crystal & case & functional & remark & N IAO charge (ground state) [e] \\
\hline
coherently strained Al$_{0.25}$Ga$_{0.75}$N on GaN(0001) & N atom (bonded to 3 Ga at 1.86 to 2.02 Å and 1 Al at 1.91 Å; 3.2 Å from the defect's centre; 6.0 Å into the Al0.25Ga0.75N from the interface at the Ga face (0001) of GaN) at an N vacancy (charge +3; 6.1 Å into the Al0.25Ga0.75N from the interface at the Ga face (0001) of GaN) in a stack & HSE06 hybrid DFT & one small model of the interface; the alloy is an ordered stand-in & -0.89 \\